First-principles data

Formula, Symmetry, Case, Functional, Remark, Result
TS3 for Al–Sb cleavage by H3PO4 in the AlSb cluster model Al(OH)2(H2O)-SbH2 in aqueous solution, -, "3 further explicit waters, etchant at 1 mol/L, a path on which the metal first binds the new group; at this point: H transfer", B3LYP-D4/C-PCM, -, Al–Sb distance to the leaving group 4.210 Å; magnitude of the imaginary frequency ν‡ 1281 cm-1
Pt_4 on one layer of hexagonal BN (h-BN), -, "lowest total energy among the structures sampled, no cluster-surface reaction", rev-vdW-DF2, the same calculation in r2SCAN+rVV10 missed its lab check; a much lower form may have been missed, "island binding energy per atom with respect to well-separated adatoms (> 0 if bound) 1.61 eV; reaction energy for cluster(N) → cluster(N−1) + isolated adatom, all adsorbed 2.41 eV; energy per metal atom referenced to the bulk phase of the metal 2.49 eV; dissociation energy into adsorbed 2-atom and 2-atom clusters 3.62 eV"
N_O defect in a-In-Ga-Zn-O with a cation ratio of In:Ga:Zn = 4:2:3, -, "n-type limit (E_F at the CBM), chemical potentials set by ½N2 and ½O2, original first shell of the O site: Ga at 1.85 Å, In at 2.09 and 2.14 Å", HISS, "a learned potential made the glass; not checked against measurements, and a related check on crystals missed; one site in one model; includes a lasting rearrangement of the glass", defect formation energy E^f[X^q] for q = -1 4.19 eV
gas-phase reaction AlH2(N(CH3)2) → AlH3 + CH3NCH2, -, -, rev-vdW-DF2//PBE0-D3(BJ), the same calculation in ωB97M-V missed its lab check on main-group barriers; the saddle lies below the separated products, activation enthalpy of an individual reaction step at 298 K 140.2 kJ mol⁻¹
"wz-AlN:Zn,Ge with 25% Zn and 25% Ge as percentages of all cation sites", -, "stress-free, Al24Zn12Ge12N48 SQS supercell, one configuration", r²SCAN+rVV10, this method missed its lab check, "ε_∞ perpendicular to c 4.97; ε_∞,∥ 5.16"
the aqueous cleavage of the Si-Si bond of Si(OSiH3)(SiH3)2-SiH3 (a cluster model of silicon under its native oxide) by HF2⁻, -, "3 further explicit waters, etchant at 1 mol/L, direct path with no adduct", ωB97M-V/SMD//B3LYP-D4, "this method missed its lab check; B3LYP-D4 and ωB97M-V disagree, so the saddle may be misplaced; a lower path may exist", maximum Gibbs energy rise from the reactants or any minimum to a later transition state at 25 °C 95.3 kJ mol⁻¹; per-bond log10 TST rate (rate in s⁻¹) for 1 M etchant at T = 25 °C -3.9; dilute-limit log k at 25 °C (k = second-order Eyring rate constant per bond in M⁻¹ s⁻¹) -3.9
[Hf(NH3)(OH)2(H2O)5]²⁺ complex in water, -, "CN 8 dodecahedron, mult. = 1", ωB97M-V/SMD//B3LYP-D4 with no outer waters, -, Hf–NH3 Wiberg bond index 0.41; Hf–OH Wiberg bond index 0.83; minimum hafnium–water Wiberg bond index 0.27; maximum hafnium–water bond order (Wiberg) 0.34
RhAl(110) slab with one Ag atom substituted at the Al site 2.2 Å below its Al/Rh-terminated surface, -, -, RPBE on rescaled rev-vdW-DF2 geometries, the same calculation in rev-vdW-DF2 missed its lab check on pure metals, E_f(Ag_Al) with respect to solid Ag and Al 2.96 eV; energy of the impurity at this site relative to the same kind of site 4.3 Å deep (negative means more stable here) 0.22 eV
gas-phase reaction WOF4(thf) → WOF4 + THF, -, thf: tetrahydrofuran, r²SCAN-D4//PBE0-D3(BJ), this method missed its lab check, bond-breaking enthalpy at 298 K 95.2 kJ mol⁻¹
W(110)/m-HfO2(010)/W(110) (+5.6 O/nm²), -, W atom (bonded to 1 Cl at 2.58 Å and 10 W at 2.59 to 3.21 Å; bonded to the added Cl; in the electrode's outer plane) at Cl on O's site (2.1 Å into the monoclinic HfO2(010) from the electrode's outer plane) in a stack, LAK ΔSCF on r²SCAN geometries, atoms' shifts narrowly missed their lab check; one small model of the interface; includes a wider rearrangement of the stack; atoms move off their sites, "binding energy of the tungsten 4f7/2 core level from the Fermi energy, calibrated using one experimental line 30.77 eV; W 4f XPS chemical shift from the mean line of the electrode interior in the defect-free stack -0.39 eV"
Si_S in free-standing monolayer 2H-WS2, -, -, HSE06, "a lower bound, as the guest's own compounds aren't counted; not checked against measurements", "ΔE_f, neutral charge state, W-rich, Si supplied by diamond-cubic Si 2.77 eV; ΔE_f, neutral charge state, S-rich, Si supplied by diamond-cubic Si 4.14 eV"
"wz-GaN:Li,Nb with 12.5% Li and 12.5% Nb as percentages of all cation sites", -, "stress-free, Ga36Li6Nb6N48 SQS supercell, one configuration", r²SCAN+rVV10, -, mean Bader charge on Ga atoms 1.65 e; mean Bader charge on Nb atoms 2.37 e; mean Bader charge on Li atoms 0.87 e; mean Bader charge on N atoms -1.65 e
"H_i in a melt-quenched a-InGaZnO4 model, dT/dt = -3 K/ps during the quench", -, "sample #5, 168 atoms", HSE06 + transition-state theory with r²SCAN prefactors, "a learned potential made the glass; the activation energy is too high, to judge by measurements", log₁₀(D / cm² s⁻¹) in charge state +1 at 100 °C -15.5; log₁₀(D / cm² s⁻¹) in charge state +1 at 200 °C -12.6; log₁₀(D / cm² s⁻¹) in charge state +1 at 300 °C -10.7; log₁₀(D / cm² s⁻¹) in charge state +1 at 400 °C -9.4
aqueous oxidation of the Si-Si bond of SiH(OSiH3)(SiH3)-SiH3 (a cluster model of silicon's native oxide) by HO2⁻, -, "with 3 extra water molecules treated explicitly, 1 mol L⁻¹ etchant, oxidation via a multistep mechanism", ωB97M-V/SMD//B3LYP-D4, this method missed its lab check; the change with temperature is unreliable, maximum Gibbs energy rise from the reactants or any minimum to a later transition state at 80 °C 37.8 kJ mol⁻¹; per-bond log10 TST rate (rate in s⁻¹) for 1 M etchant at T = 80 °C 7.3
aqueous [Bi(SO4)(H2O)6]⁺, -, "capped trigonal prismatic, singlet, ligand bound by 1 sulfuryl O; ligand, in any protonation state: sulfate", B3LYP-D4/C-PCM with no outer waters, -, bond length from Bi to the ligand's sulfuryl O 2.311 Å; shortest Bi–OH2 bond length 2.425 Å; longest Bi–O(aqua) distance 2.608 Å
Al2La, Fd-3m, interstitial lanthanum (La_i), RPBE, the same calculation in r2SCAN missed its lab check on diffusion in compounds; its lowest form is La on Al's site plus Al interstitial; a lower path may exist, "activation barrier for hopping 1.80 eV; activation energy for diffusion (formation + migration), stoichiometric crystal at 300 °C 5.59 eV; migration barrier relative to the lowest metastable state along the path 0.17 eV"
"fluorinated monoclinic HfO2(001), with 7.6 bridging F per nm²", -, "recoil ejection of O from the surface, 10.74 eV O recoil perpendicular to and away from the surface, site 0.21 Å below the outermost atom, 2 O–Hf surface bonds, cell area 1.06 nm², 0 K, one run", r²SCAN molecular dynamics, -, potential energy gain after 4.87 fs 1.95 eV; potential energy gain after 10.62 fs 5.27 eV; potential energy gain after 16.82 fs 7.35 eV; potential energy gain after 26.09 fs 8.35 eV; potential energy gain after 37.24 fs 9.03 eV; potential energy gain after 50.46 fs 9.42 eV
amorphous In-Ga-Zn-O (In:Ga:Zn = 2:2:1), -, "O atom (of a hydroxyl; neighbours Ga at 1.82 Å (which has 4 O), In at 2.13 Å (6 O); H at 1.010 Å; 1.01 Å from the defect) at interstitial H (charge +1; as a hydroxyl; nearest metals Ga at 2.3 Å, Ga at 2.3 Å, Zn at 2.4 Å, Zn at 2.5 Å and In at 2.6 Å)", r²SCAN ΔSCF, "a learned potential made the glass; includes a lasting rearrangement of the glass; without the cell's charged background, about 0.2 eV higher per unit of positive charge", O 1s BE shift vs. mean O BE of the defect-free film 0.99 eV
cyclo[CH2CH2CH2CH2CH2CH2CH2CH2]_ads → cyclo[CH2CH2CH2CH2CH2CH2CH2CH]_ads + H_ads at the ruthenium (0001) surface, -, -, harmonic transition-state theory on RPBE//rev-vdW-DF2, -, "log10 of the reverse rate constant in s⁻¹ at 300 °C, per site at unit coverages 8.1; reactive sticking coefficient at 300 °C (log10) -15.9"
an interstitial O2 molecule in amorphous In-Ga oxide (In:Ga = 1:5), -, "at a site beside a void where it rests at charge 0 as a triplet O2 molecule, with O bonded to no metal, and O bonded to no metal", HISS, "a learned potential made the glass; not checked against measurements, and a related check on crystals missed; one site in one model; includes a lasting rearrangement of the glass", effective correlation energy U_eff 0.26 eV
InGaZnO4 (R3m) with Nb on 25% of the Zn sites (3.1×10²¹ cm⁻³), -, "crystal with Ga and Zn in separate layers, periodic array of neutral dopants, at the undoped r2SCAN lattice, no spin-orbit coupling", LAK on r²SCAN geometries, not checked against measurements, E_F − E_CBM 1.898 eV
Cl-covered Si(110), -, "reaction SiH4(g) + Cl* → SiH3* + HCl(g) (exchange with a surface group; the two bonds swap partners) at a surface Si atom, 1.25 nm² cell", transition-state theory on HSE06-D3(BJ)//r²SCAN+rVV10, not checked against measurements; includes the strain of a crowded layer, "log10 r (r in s⁻¹ per free site), from the gas phase at 1 Torr and 400 °C -22.7; log10 r (r in s⁻¹ per free site), from the gas phase at 1 Torr and 600 °C -16.8; log10 r (r in s⁻¹ per free site), from the gas phase at 1 Torr and 800 °C -13.1; log10 r (r in s⁻¹ per free site), from the gas phase at 1 Torr and 1000 °C -10.5; log k (base 10, s⁻¹) referenced to the adsorbed state, T = 400 °C -15.8"
the reaction cyclo[CH(SiH2)CHCHCHCH]* → (Cp)* + SiH2* on Co/Si-terminated CoSi(100), -, -, optB88-vdW//rev-vdW-DF2, not checked against measurements, "energy change of the surface reaction, each species adsorbed on its own 0.38 eV"
trivalent germanium center (three Ge-Ge back bonds) plus added hydrogen near the (001) Ge/HfO2 boundary, -, "0.6 Å deep in Ge, interface 2, bottom Ge(001)/HfO2 interface", r2SCAN, one site in one model; shallow levels aren't counted; a lower structure may be missing, defect charge stable across the Ge bandgap 0.00 e